Computed values

compound & symmetry & functional & hole mass (at 5° from [101]) [m_e] & hole mass (at 25° from [10−1]) [m_e] & hole mass (at 16° from the normal to the ac plane) [m_e] \\
\hline
triclinic C10H14N2O4S & P-1, no. 2 & r2SCAN+rVV10 & 12 & 31 & 42 \\